| Formula | System | Theory | Wiberg bond order from Mg to the ligand's phosphoryl O | Wiberg bond order from Mg to water |
|---|---|---|---|---|
| water-solvated [Mg(HPO4)(H2O)5] complex | octahedral, singlet, ligand bound by 1 phosphoryl O, protonated at phosphoryl O; ligand, in any protonation state: phosphate | ωB97M-V/SMD//B3LYP-D4 with no outer waters | 0.12 | 0.09 |